First-principles data

r²SCAN predicts that GeSiS4 [I-4] (remark: signs depend on the cell's orientation) has a second-harmonic generation coefficient d14 of 18.4 pm/V and a second-harmonic generation coefficient d31 of -8.76 pm/V.
r2SCAN + SOC predicts that free holes in Ag2In2TeSe3 [C2] (remark: The undoped crystal's own electrons and holes change the coefficient by 10 μV/K or more up to 10¹⁸ per cm³ at 600 K and up to 10¹⁹ at 900 K, and the second set's often at heavier doping and lower temperature too. Those values, of which some even have their sign reversed, hang on the gap, and on giving electrons and holes the same relaxation time. r2SCAN usually makes a gap too narrow. HSE06 gives these bands a gap of 0.85 eV) has a thermopower at 300 K for a doping level of 1e+18 cm⁻³ of 424 μV K⁻¹, a thermopower at 300 K for a doping level of 1e+19 cm⁻³ of 245 μV K⁻¹, a thermopower at 300 K for a doping level of 1e+20 cm⁻³ of 123 μV K⁻¹ and a thermopower at 300 K for a doping level of 1e+21 cm⁻³ of 48 μV K⁻¹.
r²SCAN predicts that chalcopyrite AgGaS2 [I-42d] (remark: signs depend on the cell's orientation) has a piezoelectric modulus d14 of 13.2 pC/N and a piezoelectric modulus d36 of 3.6 pC/N.
PBEsol + SOC predicts that SrGaSn intermetallic [P63/mmc] has a Tc (μ* = 0.10) of 0.00 K and a Tc (μ* = 0.16) of 0.00 K.
r²SCAN gives W3Mo intermetallic [Immm] an electrical resistivity along the a axis at 300 K of 5.5 micro-ohm cm, a b-axis resistivity at 300 K of 5.4 micro-ohm cm and an electrical resistivity along the c axis at 300 K of 5.4 micro-ohm cm.
r²SCAN gives IrSi3As2 [P1] a lattice vibrational free energy at 50 K of 48 meV atom⁻¹, a lattice vibrational free energy at 100 K of 46 meV atom⁻¹, a lattice vibrational free energy at 200 K of 34 meV atom⁻¹, a lattice vibrational free energy at 298 K of 13 meV atom⁻¹, a lattice vibrational free energy at 600 K of -91 meV atom⁻¹ and a lattice vibrational free energy at 1000 K of -287 meV atom⁻¹.
r²SCAN gives Ba3YIr2O9 [P63/mmc] a percent change in lattice parameter a per 1% change in volume of 0.37 and a percent expansion of the c axis for 1% volume expansion of 0.26.
r²SCAN gives cesium copper fluoride (Cs4Cu3F10) [C2] (at a temperature of 300 K) a cutoff frequency for 50% of the phonon heat transport of 29 cm-1 and a cutoff frequency for 90% of the phonon heat transport of 75 cm-1.
r2SCAN and r2SCAN+rVV10 gives K2PtBr4 [P4/mmm] an electronic dielectric constant of 3.02, a lattice contribution to the permittivity ε_latt of 2.00, an index of refraction (n) of 1.74, a Δn of 0.184, a sub-gap reflectivity R of 0.073 and an electronic polarizability of 21.9 Å³ per formula unit.
r²SCAN predicts that SrCuSn2 [Cmcm] has a λep of 0.46, a partial λ of the lowest three phonon branches relative to λ_tot of 39 %, a superconducting transition temperature of 0.40 K, a superconducting critical temperature Tc (anisotropic calculation) of 0.55 K, a superconducting transition temperature from the McMillan formula of 0.47 K and a superconducting transition temperature from the Allen–Dynes formula of 0.48 K.
r2SCAN+U gives cobalt niobium oxide (CoNb2O6) [Pbcn] (remark: without LO-TO splitting) a highest Γ-point phonon frequency of 875 cm-1.
r²SCAN predicts that lithium silver iridium oxide (LiAg3Ir2O6) [C2/m] has a mean phonon frequency ⟨ω⟩ for Li atoms of 287 cm-1, a mean phonon frequency ⟨ω⟩ for Ag atoms of 115 cm-1, a mean phonon frequency ⟨ω⟩ for Ir atoms of 183 cm-1 and a mean phonon frequency ⟨ω⟩ for O atoms of 439 cm-1.
r²SCAN predicts that KBe2(BO3)F2 [R32] has an E_above_hull of 0.0 meV atom⁻¹, a cohesive energy of the solid of 5.81 eV per atom and a theoretical density of 2.44 g cm⁻³. When KBe2(BO3)F2 (R32) is measured, the density is 2.41 g/cm³ (single crystal).
r²SCAN gives KCaBe2(BO3)2F [P-31c] (at a temperature of 300 K) a cutoff frequency for 50% of the phonon heat transport of 91 cm-1 and a cutoff frequency for 90% of the phonon heat transport of 385 cm-1.
r2SCAN + SOC gives free holes in Sr2AgSbO6 [P21/c] (remark: The undoped crystal's own electrons and holes change the coefficient by 10 μV/K or more up to 10¹⁸ per cm³ at 900 K, and the second set's often at heavier doping and lower temperature too. Those values hang on the gap, and on giving electrons and holes the same relaxation time. r2SCAN usually makes a gap too narrow. HSE06 gives these bands a gap of 2.50 eV) a thermopower at 600 K for a doping level of 1e+18 cm⁻³ of 795 μV K⁻¹, a thermopower at 600 K for a doping level of 1e+19 cm⁻³ of 596 μV K⁻¹, a thermopower at 600 K for a doping level of 1e+20 cm⁻³ of 400 μV K⁻¹ and a thermopower at 600 K for a doping level of 1e+21 cm⁻³ of 211 μV K⁻¹.
r2SCAN+U and HSE06 predicts that MgZnNiTi3O9 [P3] has a low-frequency dielectric constant of 19.1.